amorphous Si3N4, I substitutional on N (I_N) by HSE06 (remark: this method failed its lab check in oxides; a learned potential made the glass) -> standard deviation of the (+2/0) charge transition level above the VBM across sites 0.45 eV
amorphous tungsten-oxygen (25 at.% W and 75 at.% O), Ti substitutional on W (Ti_W) by HSE06 (remark: this method failed its lab check; a learned potential made the glass; the carrier often lies away from the defect) -> standard deviation of the (-2/-3) charge transition level above the VBM across sites 0.26 eV